{"formula": "Cs2PtAt6", "sg": "I4/mmm, No. 139", "xc": "HSE06 hybrid DFT", "calculated smallest valence-to-conduction band separation at the same k-point [eV]": 0.66}
{"formula": "Ca2Pt2Cd", "sg": "Immm, No. 71", "xc": "phonons alone in PBEsol, at 300 K", "electron mean free path λ (300 K) [nm]": 14.7}
{"formula": "Sc2TcAl", "sg": "Fm-3m, No. 225", "xc": "DFT (PBE)", "magnetic moment per atom [μB per atom]": 0.00}
{"formula": "ZrIrBi", "sg": "F-43m", "xc": "PBEsol, quasi-harmonic to first order", "average linear thermal expansion coefficient at room temperature (PBEsol) [10⁻⁶/K]": 7.2, "average α_L (PBEsol, 300–1000 K) [10⁻⁶/K]": 7.4, "average Grüneisen parameter at room temperature (PBEsol)": 1.74}
{"formula": "BaNiIn2", "sg": "Cmcm, No. 63", "xc": "r2SCAN meta-GGA", "cell volume per atom [Å³/atom]": 26.8}
{"formula": "LaTeCl", "sg": "Pnma, No. 62", "xc": "r2SCAN+rVV10", "cell volume per atom [Å³/atom]": 28.2}
{"formula": "LiPt2Al4", "sg": "R-3m, No. 166", "xc": "r2SCAN meta-GGA", "optical transmission window width above the lowest-energy plasmon [eV]": 0.00, "hyperbolic bandwidth [eV]": 0.00, "CIE 1976 a,b chroma": 61, "lightness L*": 90, "color coordinate a*": -11, "CIELAB b*": 60}
{"formula": "ThPt2B2C", "sg": "I4/mmm, No. 139", "xc": "r2SCAN meta-GGA", "magnetic moment per atom [μB per atom]": 0.00}
{"formula": "SrNiSi3", "sg": "I4mm, No. 107", "xc": "r2SCAN meta-GGA", "r2SCAN plasma frequency [eV]": 4.86, "ρ(300 K) for 8 nm × 8 nm wire from r2SCAN [μΩ-cm]": 29.3, "phonon-limited electrical resistivity at 77 K from the Ziman formula [μΩ-cm]": 2.07, "temperature coefficient of the phonon-limited resistivity at room temperature in r2SCAN [% per K]": 0.39, "Drude mean free time of electrons at room temperature from the r2SCAN functional [fs]": 10.4, "maximum-to-minimum directional resistivity ratio from the r²SCAN functional": 1.9}
{"formula": "CaNbVO6", "sg": "Cm, No. 8", "xc": "r2SCAN+rVV10", "cell volume per atom [Å³/atom]": 12.8}
{"formula": "LaAs2", "sg": "P1", "xc": "DD-r2SCANH with spin-orbit coupling", "calculated band gap [eV]": 1.13}
{"formula": "RhHg2", "sg": "P4/mmm, No. 123", "xc": "r2SCAN meta-GGA", "magnetic moment per atom [μB per atom]": 0.00}